DFT results

| Crystal | Space group | Case | Method | Remark | Result |
|---|---|---|---|---|---|
| Ti-substituted Al₀.₇₅Sc₀.₂₅N in the zinc blende structure, 12.5% of cation sites, charge-balanced by empty cation sites (4.17% of cation sites) | - | stress-free, one quasi-random Al28Sc12Ti6N48 cell | HSE06 on r²SCAN+rVV10 geometries | not checked against measurements | VBM relative to wurtzite, aligned at the anions 0.15 eV; CBM relative to wurtzite CBM (aligned at the anions) -0.42 eV |
| pristine Si(100) in the p(2×2) buckled-dimer reconstruction after an uptake of 13.5 F atoms nm⁻² | - | recoil ejection of F from the surface, kick along the outward normal to the F atom, which has 1 F-Si bond to the surface and is outermost, 1.18 nm² cell at 0 K | r²SCAN molecular dynamics | this method missed its lab check on differences between elements' cohesive energies | critical recoil energy 7.43 eV; minimum recoil energy for ejection over the removal energy at frozen geometry 1.29 |
| (101) surface of α-cristobalite SiO₂ bearing 2.4 trimethylsiloxy and 2.4 OH groups per nm² | - | etch step (*O)Si(CH3)3 + HF(g) + NH3(g) → (*O)SiF(CH3)2 + CH4(g) + NH3(g) (HF replacing CH3, with NH3 as the proton's relay), 1.63 nm² cell | transition-state theory on ωB97M-V//r²SCAN+rVV10 with a CCSD(T) cluster correction | r2SCAN+rVV10 missed its lab check on barriers; a higher saddle may lie on the way | log10(k/s⁻¹) from the adsorbed state at 25 °C -24.6; log10(k/s⁻¹) from the adsorbed state at 250 °C -8.6; log10(k/s⁻¹) from the adsorbed state at 600 °C -0.1 |
| O vacancy with 2 added H atoms near the amorphous HfO₂/amorphous InGaZn₄O₇ interface | - | 0.6 Å into the amorphous InGaZn4O7 from interface 1 | DFT-HSE06 | one site in one model | net spin moment of the cell at charge +1 1 Bohr magnetons; largest atomic Hirshfeld spin population, on Ga, charge state +1 0.40 Bohr magnetons |
| ThCr2Si2-type Ru₂BaAs₂ | - | r2SCAN structure | PBEsol + Boltzmann transport with a constant mean free path | the same calculation in r2SCAN missed its lab check | ordinary Hall coefficient for B ∥ a and ω_cτ ≪ 1 at 295 K (R_H < 0 for electrons) 6.36 ×10⁻¹⁰ m³/C; normal Hall coefficient at 295 K in a weak magnetic field parallel to c (negative for n-type conduction) -5.41 ×10⁻¹⁰ m³/C; orientationally averaged weak-field ordinary Hall coefficient at 295 K 2.44 ×10⁻¹⁰ m³/C |
| decomposition of surface-bound Ti(C₆H₆) to Ti* and C₆H₆* on Al-terminated Al₃Ti (110) | - | - | rev-vdW-DF2 | the saddle has no imaginary mode on a rigid slab | Ti–C distance in the transition state, breaking bond 3.85 Å; net Bader charge on the adsorbate in the activated complex 0.35 e; ΔZPE‡ (forward) 0.00 eV |
| bare, unpassivated (0001) surface of the α polymorph of Al₂O₃ | - | surface O atom (bonded to 2 Al, and to Nb of the adsorbate; 0.3 Å above the adsorbate-free surface's top heavy atom) beside reacted NbCl5 (split into Cl4Nb (on Al and O) and Cl (on Al)), coverage 0.73 per nm² | r²SCAN+rVV10 | other products may be lower | shortest O–Al bond 1.98 Å; d_max(O–Al) 2.12 Å; distance from surface O to the bonded Nb atom of the adsorbate 1.89 Å |
| H on O's site in a stack of amorphous HfO₂ between W(110) electrodes with 6.2 more O per nm² | - | 1.3 Å from the electrode's outer plane at interface 1, at a site bonded to 1 Hf + 2 W, 8.8×10¹³ per cm² | DFT-HSE06 | one site in one model; not checked against measurements | defect formation energy for electrons exchanged with the electrode Fermi level, with respect to H₂ and O₂ molecules 3.58 eV |
| Cu | Fm-3m | adsorbed atomic Cl on the (100) surface, unreconstructed, with the step along [011], on the vicinal (9 -1 1) surface with terraces 11.4 Å wide, one Cl per 7.6 Å of step | RPBE on rescaled PBEsol geometries | not checked against measurements | energetic preference for the best step site over the best terrace site (positive for accumulation at steps) 0.28 eV; step energy change Δβ per unit length (Cl moved from terrace to step) -35 meV/Å; base-10 logarithm of the occupation of the most favourable step site relative to the most favourable terrace site (dilute Boltzmann approximation, 25 °C) 4.7; base-10 logarithm of the occupation of the most favourable step site relative to the most favourable terrace site (dilute Boltzmann approximation, 200 °C) 2.9; base-10 logarithm of the occupation of the most favourable step site relative to the most favourable terrace site (dilute Boltzmann approximation, 400 °C) 2.1 |
| free pair of neutral rubidium and cadmium atoms | - | lowest electronic state found | scalar-relativistic r²SCAN | - | energy of the highest occupied orbital at an internuclear distance of 1.3 Å -2.60 eV; energy of the highest occupied orbital at an internuclear distance of 1.4 Å -2.54 eV; energy of the highest occupied orbital at an internuclear distance of 1.5 Å -2.47 eV; energy of the highest occupied orbital at an internuclear distance of 1.6 Å -2.39 eV; energy of the highest occupied orbital at an internuclear distance of 1.8 Å -2.24 eV; energy of the highest occupied orbital at an internuclear distance of 2 Å -2.09 eV |
| the Al adatom on Ca-terminated C15 Al2Ca(311) | - | ideal cut, lowest-energy termination | DFT-r2SCAN | not checked against measurements; a lower path may exist; this ideal face wouldn't be stable in equilibrium | hTST prefactor for jumps across [01̄1] 190 THz; imaginary frequency of the transition state across [01̄1] (absolute value) 1.4 THz |
| hydrogenated amorphous silicon carbonitride (SiCN:H) with 21% H (modelled as Si46N32C26H28) | - | reaction Si-H + HF → Si-F + H2 of one molecule with one Si-H bond, at one 1.47 Å bond picked for a low transition state, with the attacked Si bonded to 1 H, 2 N and 1 C, and the leaving H to 1 Si | PBE0-D3(BJ) on r²SCAN+rVV10 geometries | the same calculation in r2SCAN+rVV10 missed its lab check on reaction energies; the glass is a bond-switching model; this glass's gap and easiest reactions may be those of defects | reaction energy ΔE (from the isolated molecule and bare glass, byproduct released as gas, negative if favorable) -1.05 eV |